{"formula": "PbHgS₂", "sg": "R3̄m", "xc": "PBEsol", "computed band gap [eV]": 0.00}
{"formula": "Hf₂S₃O", "sg": "P2₁", "xc": "HSE06@PBE", "computed band gap [eV]": 2.29}